Simulation summary

Within r2SCAN+rVV10, cubic In5F12 (Im-3, No. 204) is found to have an intraband plasma frequency for a-axis polarisation of 2.11 eV, an ωp (E ∥ b) of 2.11 eV, an intraband plasma frequency for c-axis polarisation of 2.11 eV and a free-carrier plasma frequency along the direction where it is highest of 2.11 eV.

Sb4As2Te3 (P-3m1) was studied in r2SCAN+D4, where its mean imaginary relative permittivity ε″ due to interband transitions in the 800–2500 nm range equals 96.9.